single adatom of W on the Ir(111) substrate capped with one pseudomorphic Ru layer
functional: r²SCAN+rVV10
remark: the program warned about an electronic state; the added element's arrangement is assumed
distance to the nearest Ru atom (at its lowest site): 2.33 Å
height above the clean surface's outermost atom (at its lowest site): 1.68 Å
Bader charge (at its lowest site): 0.53 e
magnitude of its Hirshfeld spin moment (at its lowest site): 0.00 μB